| crystal | space group | system | functional | remark | result |
|---|---|---|---|---|---|
| ZrSiO4 | I41/amd | vacancy of O next to a vacancy of Si, charge -3, spin 1/2, about Cs symmetry, nucleus: O with 1 Si at 1.60 Å and 2 Zr at 2.12 to 2.26 Å, 5.82 Å from the atom with the most spin | PBEsol on HSE06 geometries | - | isotropic ¹⁷O hyperfine coupling a -11.8 MHz; axial ¹⁷O hyperfine coupling b (A∥ = a + 2b) -1.04 MHz; quadrupole coupling eQVzz/h of ¹⁷O -2.43 MHz; net spin on the atom (in its Voronoi cell) 0.008 electrons |
| N on O's site near the interface of amorphous Al2O3 on amorphous InGaZnO4 | - | 5.2 Å into the amorphous Al2O3 from interface 2, at a site bonded to 3 Al | HISS | one site in one model; a nearby site is lower; a lower state of another sort isn't counted; includes a wider rearrangement of the stack; not converged with the cell's size; an unsure charge correction; the same calculation in HSE06 missed its lab check | effective correlation energy U (charge +4) 1.88 eV; effective correlation energy U (charge +3) -1.37 eV |